revPBE+D3(BJ) gives a sheet of SnSSe an ionization energy of 6.02 eV. PBE+D3(BJ) predicts that VSnS4 [#10] (-3% biaxial strain parallel to (100)) has a longest distance from V to its first shell of neighbours of 2.378 Å and a strain normal to the (100) plane of 3.398 %.